Q: What does r²SCAN give for ZnNi3B2 [C2/m, monoclinic]?
A: The formation energy is -0.29 eV/atom.

Q: What does HSE give for V3Si2O8 [Cmce, orthorhombic]?
A: The total magnetic moment per atom is 0.00 μB/atom.